Computed values

Compound  Space group  Case  Method  Bader charge of Br [e]  Bader volume of Br [Å³]
hexagonal tungsten monocarbide (WC)  P$\bar{6}$m2  Br at a vacancy trap on the C sublattice, Br next to 6 W and 8 C  r2SCAN  -0.67  13.5